DFT results

r2SCAN meta-GGA gives Nb impurity at the Sigma 11 (113) symmetric tilt boundary about [1-10] in fcc Cu (substituting on the most compressed Cu site, one solute atom per 0.85 nm²) (remark: this method missed its lab check) a ΔE_seg (bulk Cu substitutional reference, negative = exothermic segregation) of -0.06 eV.